First-principles data

formula, symmetry, system, method, remark, calculated Eg [eV]
K₂MgH₃F (100), "Immm, orthorhombic", 9.9 Å film, HISS, -, 4.39
MgYAuAg, -, "film with its surfaces parallel to the (110) planes, about 7 Å thick, with In for the outermost Ag", HSEsol, -, 0.00
CdPbO3, R-3, -, LDA, -, 0.00
In₂GaAs₃ (100), "Cmc2₁, orthorhombic", 12.3 Å film, HSE06, -, 1.42
Pd₃ZnIn₂ (110), "P4/mmm, tetragonal", 11.2 Å film, r2SCAN+SOC, -, 0.00
Mo₄GaGeC₂ (11-20), "P-6m2, hexagonal", 6.2 Å film, HISS, -, 0.00
RaCd2Sb2, P-3m1, -, HISS+SOC, -, 0.45
Ta₂Nb₂CN (11-20), "P3m1, trigonal", 7.8 Å film, r2SCAN+rVV10, -, 0.00
Ba2PoMnO6, Fm-3m, "(110) surface, 5.8 Å film", PBEsol, not the ground state, 0.82
RbLiGeF₆ (11-20), "P312, trigonal", 5.2 Å film, PBEsol, -, 6.18
La₂GaTe, "Cmcm, orthorhombic", -, mBEEF, -, 0.00
V5Cr4, I4/mmm, "(110) surface, 18.4 Å film", HSE06, -, 0.00
MgPt2In, -, "(100) film, about 8 Å thick ({110} on the underlying tetragonal axes), with Sn for the outermost In", HSE06, -, 0.00
YRhPdZn (110), "F-43m, cubic", 11.4 Å film, HSE06, -, 0.00
Cd2HgZn3Te6, P31m, -, HSE06, -, 1.40
TaRh₂Ga (110), "P4/mmm, tetragonal", 8.1 Å film, HISS+SOC, -, 0.00
SrB₂C₂, -, "film with its surfaces parallel to the (100) planes, about 8 Å thick ({110} on the underlying tetragonal axes)", HSE06, -, 1.27
TiCo₃Al₂ (010), "Cmmm, orthorhombic", 12.2 Å film, PBEsol+DMFT, -, 0.00
magnesium zirconate, "Pnma, orthorhombic", -, TPSSh, -, 5.13
Ba2Sr4Bi3O2, I4/mmm, "(101) surface, 14.9 Å film", HSE06, -, 0.00
Mg4Ag3Sn, R-3m, "(11-20) surface, 4.7 Å film", LDA, -, 0.00
Hf₂CSe, "P6₃/mmc, hexagonal", -, r2SCAN-L, -, 0.00
Mg₂CdHgTe₄ (11-20), "P3m1, trigonal", 6.9 Å film, HSE06, -, 2.55
Ru₂Si (001), "C2/m, monoclinic", 21.7 Å film, HSE12s, -, 0.00